DFT results

According to HSE06, Sc4IrCu3 in I4/mmm (I4/mmm order with 50% unlike pairs) (remark: doubtful: it includes the strain energy of another functional's geometry) has a ΔE relative to the P4/mmm configuration of -13.74 meV per atom.